Computed values

Crystal; Space group; Case; Method; Remark; Result; lab value
Ag2PdSn; Pmmn; (100) facet, 4.7 Å thick; DFT (PBEsol); -; DOS within ~0.2 eV of EF 0.538 states/eV per atom; -
InGaAsSb; R3m; (11-20) facet, 6.6 Å thick; DFT (PBE); -; ionization potential (IP) 4.8 eV; -
TiTaNbC3; Cm; with +0.75% equibiaxial strain applied parallel to (10-10); DFT (PBE); -; DOS within ~0.4 eV of EF 0.312 states/eV per atom; -
BaAlSi; P-6m2; (11-20) facet, 10.7 Å thick; r2SCAN meta-GGA; -; vacuum work function 3.2 eV; -
Sn2SSe; Pmn2_1; (100) facet, 8.2 Å thick; SCAN; -; EA 4.1 eV; -
Ti4N4SO; Cm; -; DFT (PBE); doubtful; reciprocal of the direction-averaged inverse hole effective mass 3.466 m_0; -
α-PbO2-type SnO2; -; (001) facet, 10.5 Å thick; DFT-LDA; -; EA 7.0 eV; SnO2 (P42/mnm): electron affinity = 4.8 eV
Y6GaC2Pb; P4/mmm; -; PET-OMAD-S (machine-learned potential); -; formation energy -0.6 eV atom⁻¹; -
wurtzite MgO; P63mc; neutral Li interstitial, 48-atom cell, O-rich; r2SCAN meta-GGA; -; formation energy 2.0 eV; -
Ta4As3P; C2; Ge-on-As substitution (GeAs) (site 2 of 2), substitution level 1/12; DFT (PBEsol); doubtful; calculated energy gap between occupied and unoccupied states 0.000 eV; -
beta-Si3N4; P6_3/m; Ge-on-N substitution (GeN) (site 2 of 2), substitution level 1/16; DFT (PBE); doubtful; substitution energy 7.3 eV; -
GeSi4C4Sn; Cm; -; r2SCAN meta-GGA; doubtful; DOS within ~0.4 eV of EF 0.095 states/eV per atom; -
NaBiSSe; Pmn2_1; (100) facet, 8.4 Å thick; DFT (PBE); -; ionization potential (IP) 4.5 eV; -
YAlSi; Cmcm; (110) facet, 7.4 Å thick; WC; doubtful: it includes the strain energy of another functional's geometry; specific surface energy 1.6 J m-2; -
HfSiC2; P3m1; (11-20) facet, 8.3 Å thick; HSE06@PBE; -; EA 2.6 eV; -
TiN; -; (001) facet, 10.6 Å thick; PET-OMAD-S (machine-learned potential); -; specific surface energy 1.4 J m-2; -
TiReSi; P-62m; neutral Si-site vacancy (VSi) (6-fold site), pure-element reservoirs, 27-atom supercell; AM05; doubtful: it includes the strain energy of another functional's geometry; formation energy 4.9 eV; -
In2CS; R3m; -; DFT (PBEsol); -; B0 75 GPa; -
TiMo3N4; P6_3/mmc; neutral antisite Mo on the Ti sublattice (MoTi), periodic cell with 32 atoms; DFT (PBEsol); -; "average outward breathing displacement of the defect's nearest neighbours 0.015 Å; maximum displacement of a host atom from its unrelaxed position 0.023 Å"; -
SrTiNi2Sb2; R3m; -; MACE-MPA-0 (machine-learned potential); -; "GH 36.77 GPa; E_VRH 93.55 GPa; elastic stiffness constant C11 134.7 GPa; elastic stiffness constant C12 53.31 GPa; elastic stiffness constant C13 41.05 GPa; elastic stiffness constant C33 90.86 GPa"; -
Ge2Si; Imma; (100) facet, film thickness: 5.9 Å, termination: H; DFT (PBEsol); -; ionization potential (IP) 4.6 eV; -
CsKNa2Se2; P-4m2; -; PET-OMAD-S (machine-learned potential); doubtful: the cell and its end members may not have kept one structure; excess enthalpy over a mechanical mixture of F-43m KNaSe and F-43m CsNaSe 8.147 meV/atom; -
HfNi2Si2; I4/mmm; neutral Hf-site vacancy (VHf), pure-element reservoirs, 25-atom supercell; DFT (PBE); doubtful: it includes the strain energy of another functional's geometry; formation energy 3.7 eV; -
GeSc2Se2Te2; Imm2; (100) facet, 8.6 Å thick; HSE03; -; calculated Eg (direct) 0.937 eV; -
zinc-blende AlAs; F-43m; (110) surface, 12.2 Å film; DFT (PBEsol); -; ionization potential (IP) 5.4 eV; AlAs (F-43m): ionisation energy = 6 eV
MnNbP2; P-3m1; (10-10) facet, 8.5 Å thick; DFT (PBEsol); -; vacuum work function 5.0 eV; -
AlN; -; (10-10) facet, 8.1 Å thick; DFT-LDA; doubtful: it includes the strain energy of another functional's geometry; specific surface energy 2.4 J m-2; -
2H-GaP; -; (11-20) facet, 5.7 Å thick; rSCAN; -; EA 4.6 eV; GaP (cubic, F-43m): electron affinity = 3.8 eV
CdMgTe2; P3m1; neutral Te-site vacancy (VTe) (next to 3 Cd and 1 Mg), pure-element reservoirs, 36-atom supercell; DFT (PBEsol); -; formation energy 2.8 eV; -
PbCa2F6; P-3m1; (10-10) facet, 10.3 Å thick; PBE0@PBE; -; EA 1.3 eV; -
cubic perovskite KMgF3; Pm-3m; Bi-on-Mg substitution (BiMg), substitution level 1/7; DFT (PBE); doubtful; maximum local spin moment 0.162 μB; -
GeBi2Te4; R-3m; sheet, 1 layer; rev-vdW-DF2; -; "average nearest-neighbor distance ⟨dNN⟩ 3.033 Å; thickness d from the bottommost to the topmost atom 11.06 Å; lattice parameter a 4.331 Å"; -